Calculated properties

[transition-state theory with Eckart tunneling on PW6B95-D3(BJ)//ωB97X-D3(BJ)] the gas-phase protolysis Ni(CH2CHCH2)2 + CH3OH → Ni(CH2CHCH2)(CH3O) + CH3CHCH2 (remark: the same calculation in ωB97M-V missed its lab check on rates; part of the path wasn't followed, so the barrier may be higher): log₁₀ of the rate coefficient in cm³ molecule⁻¹ s⁻¹ at 100 °C in the high-pressure limit = -21.8, log₁₀ of the rate coefficient in cm³ molecule⁻¹ s⁻¹ at 200 °C in the high-pressure limit = -20.1, log₁₀ of the rate coefficient in cm³ molecule⁻¹ s⁻¹ at 300 °C in the high-pressure limit = -19.0, log₁₀ of the rate coefficient in cm³ molecule⁻¹ s⁻¹ at 400 °C in the high-pressure limit = -18.2
[r2SCAN-D4/SMD//B3LYP-D4] aqueous cleavage of the Ti-O bond of Ti(OH)3-OSi(OH)3 (a cluster model of a silicate of Ti) by water, neat H₂O, hydrolytic route, 3 added explicit H₂O (remark: this method missed its lab check; the metal has fewer neighbors than in many solids, so may react far more easily than its film; the metal may hold too few waters; ωB97M-V's barriers on metals are below measured ones; forms with a further bridge, which can be much lower, were left out): Gibbs free energy of activation ΔG‡ at 25 °C for the greatest climb from the reactants or any previously reached minimum = 29.3 kJ mol⁻¹, log10 k (Eyring, per bond, k in s⁻¹, 25 °C, pure water) = 7.7
[ωB97M-V/C-PCM//B3LYP-D4] formation of Si(OH)3(OP(O)(OH)2) and Ge(OH)4 from Si(OH)3(OGe(OH)3) and H3PO4 in water, 1 mol dm⁻³ in pure water, undissociated forms, no explicit solvent (remark: checked against only a few measurements): change in Gibbs energy on reaction at 25 °C = 5.5 kJ mol⁻¹
[r2SCAN+rVV10] (11-20)-plane 180° domain wall of wz-GaN, (11-20) armchair IDB, ε_xx = ε_yy = +3% with z ∥ c: ⟨d(Ga)⟩ in the domain interior = 1.974 angstrom, mean bond length of Ga at the wall = 1.971 angstrom, average bond distance around Ga in the transition state of domain-wall migration = 1.985 angstrom
[r2SCAN+rVV10] a bilayer of MoSSe (Se-Mo-S from the bottom) on MoSSe (S-Mo-Se from the bottom) in AbA BcB stacking, sites lettered from the bottom, anions in capitals, doped by two symmetric gates, carriers at 300 K, atoms held fixed (remark: not checked against measurements): fractional carrier population of layer 1 from the bottom at an n-type doping of 0.3×10¹³ cm⁻² = 0.59, fractional carrier population of layer 2 from the bottom at an n-type doping of 0.3×10¹³ cm⁻² = 0.41, fractional carrier population of layer 1 from the bottom at an n-type doping of 1×10¹³ cm⁻² = 0.57, fractional carrier population of layer 2 from the bottom at an n-type doping of 1×10¹³ cm⁻² = 0.43, fractional carrier population of layer 1 from the bottom at an n-type doping of 3×10¹³ cm⁻² = 0.54, fractional carrier population of layer 2 from the bottom at an n-type doping of 3×10¹³ cm⁻² = 0.46
[r2SCAN ΔSCF on r2SCAN+rVV10 geometries] bare Ir(111), Cl atom (in Cl3Hf; bonded to Hf, and to Ir of the surface) of the adsorbed product of the step HfCl4 → HfCl3* + Cl*, coverage 0.98 per nm² (remark: its lab check passed, but had no case like this; the product may have lower forms): Cl 2p3/2 BE (vs. E_F, one-point calibration to experiment) = 198.69 eV
[ωB97X-D3(BJ)] reactant adduct of the vapor-phase abstraction step RuCl4 + H → RuCl3 + HCl, in the doublet electronic state (remark: spin-contaminated): Ru···H separation in the additional bonding contact between the reactants = 1.54 angstrom, order of the additional ruthenium-hydrogen bond between the two reacting species from Mayer analysis = 0.91, sum of Hirshfeld charges on the atoms of the first reactant = -0.04 e, N_α − N_β on the first reactant fragment = 1.03
[LAK on r2SCAN geometries] amorphous InGaZnO4 with a low mass density of 5.24 g cm⁻³, Zn atom (bonded to 4 O; 2.57 Å from the defect) at interstitial H (charge +1; as a hydroxyl; nearest metals Zn at 2.6 Å, Zn at 2.6 Å, In at 2.8 Å, In at 2.9 Å and Ga at 3.2 Å) (remark: such values missed their lab check; a learned potential made the glass): electric quadrupole interaction constant C_Q(⁶⁷Zn) = 18.6 MHz
[transition-state theory on r2SCAN+rVV10] a-SiO2 with an OH site density of 4.1 sites/nm², reaction [C2H5O]* + MoCl5 → Cl* + [C2H5O]MoCl4 at a full inhibitor layer of ethanol (bound by EtOH + OH* → C2H5O* + H2O; 3.4 per nm²), less one molecule per cell,, 1.45 nm² surface unit cell, gas-phase pressure of 10 Pa (remark: not checked against measurements; one patch of a glass that a learned potential made; the slab has a lower form; with estimated vibrations): log10 of the net turnover frequency in s⁻¹ at 250 °C, neglecting competing reactions = -4.2, log10 of the net turnover frequency in s⁻¹ at 400 °C, neglecting competing reactions = -3.4, log10 of the net turnover frequency in s⁻¹ at 550 °C, neglecting competing reactions = -2.9
[PBEsol + Boltzmann transport with a constant mean free path] CaCu5-type LaCu5 (P6/mmm), r2SCAN structure (remark: the same calculation in r2SCAN missed its lab check; so anisotropic that a polycrystal's value can lie far from the mean): apparent carrier concentration from the magnitude of the mean Hall coefficient at 295 K = 2.08 ×10²² cm⁻³, μ_H(295 K) per nm of mean free path = 2.97 cm² V⁻¹ s⁻¹
[LC-ωPBE-D3(BJ)/SMD//B3LYP-D4] the aqueous cleavage of the Ga-O bond of GaF2(H2O)-OGa(OH)2(H2O) (a cluster model of Ga2O3) by HCl, 3 further explicit waters, etchant at 1 mol/L, its parts already together, a path on which the metal first binds the new group (remark: this method missed its lab check; the change with temperature is unreliable; the metal has fewer neighbors than in many solids, so may react far more easily than its film; the metal may hold too few waters; ωB97M-V's barriers on metals are below measured ones; forms with a further bridge, which can be much lower, were left out): lg(k/s⁻¹) per bond from Eyring theory at 80 °C and c(preassociated etchant) = 1 mol/L = 6.6
[RPBE//r2SCAN+rVV10] pristine Mo(110), reaction Hf(MeCp)2Me(OMe) → Hf(MeCp)2(OMe)* + Me* (Hf(MeCp)2Me(OMe) = methoxo(methyl)bis(methylcyclopentadienyl)hafnium), 1.12 nm² surface unit cell (remark: not checked against measurements): annealed-surface reaction energy, separated reactants to adsorbed products = -0.06 eV